{"compound": "SiO2 glass", "system": "one HF molecule, site of lowest insertion energy in one supercell, nearest atom of the unperturbed glass 2.78 Å from its center, tightest contact H–O 1.78 Å", "method": "r2SCAN+rVV10", "remark": "not checked against measurements; a learned potential made the glass", "solution energy (from the free gas, negative if bound) [eV]": -0.52, "zero-point correction to the solution energy [eV]": 0.07}